Calculated properties

r2SCAN predicts that a platinum atom occupying a vanadium lattice site (Pt_{V}) in scheelite-type scandium vanadate in I41/a, No. 88 (1/4 substitution) has a substitution energy of 8.93 eV.
r²SCAN+D3(BJ) gives Hg substituting for Ga (5-fold site) in Y3Au7Ga4 in P-1 (1 in 8) a density of states within about 0.4 eV of the Fermi level of 0.453 states/eV per atom.
MGGAC gives Ga2AlAsSe3 in Cm, No. 8 (remark: doubtful) a hole mass (harmonic mean over directions) of 0.843 m_e.
r2SCAN gives a (001)-oriented surface of gold indium germanide Au8In2Ge in Immm, No. 71 (slab thickness = 11.8 Å) a surface energy of 0.87 J/m2.
LDA predicts that a silicon atom occupying a nitrogen lattice site (Si_{N}) (next to 1 Al and 3 Ga) in gallium aluminum nitride Ga3AlN4 in Pmm2, No. 25 (1/16 substitution) has a theoretical widest gap near the Fermi level of 0.781 eV and a theoretical gap between filled and empty levels of 0.000 eV. As measured, Al0.25Ga0.75N (alloy, amorphous) has an optical gap of 4.1 eV (film, from transmission cutoff near 300 nm, UV-visible transmission).
SCAN predicts that a two-dimensional (2D) nanosheet of Ga4TeS3 in Cm, No. 8 (2 ML) (remark: doubtful) has an ionization potential of 4.93 eV.
r2SCAN gives ZrTiB4 in P6/mmm a theoretical band gap of 0.00 eV.
mBEEF gives MgSc2SnO6 in P-3m1 a hole mass (harmonic mean over directions) of 2.071 m_e.